crystal & space group & theory & result \\
\hline
orthorhombic Cu5 Ga2 Sr1 & Immm, orthorhombic & r2SCAN meta-GGA & heat of formation -0.10 eV per atom \\
monoclinic Cu2 Pd3 Ti2 & C2/m, monoclinic & r2SCAN meta-GGA & zz component of the Ti electric-field-gradient tensor in its principal axis system -1.22 ×10²¹ V/m²; η of the EFG at Ti 0.71; Ti quadrupolar coupling magnitude 7.28 MHz; maximum titanium nuclear quadrupole resonance (NQR) frequency 1.48 MHz; zz component of the Cu electric-field-gradient tensor in its principal axis system -2.00 ×10²¹ V/m²; η of the EFG at Cu 0.78 \\
Li17Ag3Sn6 & P31m & r2SCAN meta-GGA & Ag–Sn nearest-neighbor distance 2.72 Å; Li–Sn nearest-neighbor distance 2.74 Å; minimum Li–Li interatomic distance 2.76 Å; Li–Ag nearest-neighbor distance 2.77 Å \\
tetragonal Pt9 Ta1 Y2 & P4/mmm, tetragonal & r2SCAN meta-GGA & zz component of the Y electric-field-gradient tensor in its principal axis system 0.89 ×10²¹ V/m²; η of the EFG at Y 0.00; zz component of the Ta electric-field-gradient tensor in its principal axis system -5.86 ×10²¹ V/m²; η of the EFG at Ta 0.00; Ta quadrupolar coupling magnitude 449 MHz; maximum tantalum nuclear quadrupole resonance (NQR) frequency 96.3 MHz \\
BaAgCrSe3 & P21/m & r2SCAN meta-GGA & avg. Bader vol. (Ag) 18.6 Å3; avg. Bader vol. (Ba) 26.6 Å3; avg. Bader vol. (Cr) 11.6 Å3; avg. Bader vol. (Se) 29.6 Å3 \\
rhombohedral As1 Hg1 Sb1 & R3m, rhombohedral & r²SCAN+rVV10 & L* 76; CIE a* -2; yellowness (b*) -6; C*$_{ab}$ 6 \\
trigonal Ba3 Ga2 O8 Ti1 & P$\bar{3}$m1, trigonal & r2SCAN meta-GGA & electron effective mass m* 4.30 m0 \\
orthorhombic Al5 Ca1 Pd1 Pt1 & Imm2, orthorhombic & r2SCAN meta-GGA & zz component of the Ca electric-field-gradient tensor in its principal axis system 3.42 ×10²¹ V/m²; η of the EFG at Ca 0.24; Ca quadrupolar coupling magnitude 3.37 MHz; maximum calcium nuclear quadrupole resonance (NQR) frequency 0.719 MHz; zz component of the Pd electric-field-gradient tensor in its principal axis system -1.52 ×10²¹ V/m²; η of the EFG at Pd 0.93 \\
monoclinic P3 Sb1 Se9 & Cc, monoclinic & r²SCAN+rVV10 & avg. Bader vol. (Sb) 28.6 Å3; avg. Bader vol. (P) 16.6 Å3; avg. Bader vol. (Se) 33.6 Å3 \\
rhombohedral Cd1 Cl8 In6 & R$\bar{3}$, rhombohedral & r²SCAN + SOC & magnitude of the valence-band spin splitting 0.00 meV; VB spin-splitting coefficient α 0.00 eV Å; SOC-induced conduction-band spin splitting 0.00 meV; linear spin-splitting coefficient of the conduction band 0.00 eV Å \\
orthorhombic Al1 Mn1 Pd4 & Cmmm, orthorhombic & r2SCAN meta-GGA & free-carrier plasma frequency 4.72 eV; root-mean-square Fermi velocity 6.78 ×10⁵ m/s; resistivity–mean free path product (ρλ) 15.9 ×10⁻¹⁶ Ω m²; lowest plasma frequency ω$_p$ 3.81 eV; largest principal plasma frequency 5.31 eV; resistivity–mean free path product along the best axis 12.7 ×10⁻¹⁶ Ω m² \\
rhombohedral Be4 Li1 P3 & R$\bar{3}$m, rhombohedral & r2SCAN meta-GGA & electron effective mass in the ab plane 0.24 m0 \\